DFT results

Q: What does mTASK give for the (100) surface of orthorhombic NaAgN₂O₄ (Fdd2) (d_slab = 9.6 Å)?
A: The calculated energy gap is 2.94 eV.